Calculations on O vacancy with 2 added F atoms near the amorphous Al₂O₃/amorphous InGaZn₄O₇ interface (5.2 Å into the amorphous Al2O3 from interface 1) with HSE (remark: one site in one model; a nearby site is lower; a lower state of another sort isn't counted; includes a wider rearrangement of the stack; a lower structure may be missing; not checked against measurements) yield an energy gained by binding 2 separate interstitial F atoms from 3.7 Å into a-Al₂O₃ (positive if bound), E_F at the top of the a-InGaZn₄O₇ valence band of 0.69 eV, a binding energy of 2 F atoms relative to separate interstitials 3.7 Å into amorphous Al₂O₃ (positive if bound), Fermi level in the middle of the amorphous InGaZn₄O₇ band gap of 1.83 eV and a binding energy of 2 F atoms relative to separate interstitials 3.7 Å into amorphous Al₂O₃ (positive if bound), Fermi level at the amorphous InGaZn₄O₇ conduction-band edge of 1.83 eV.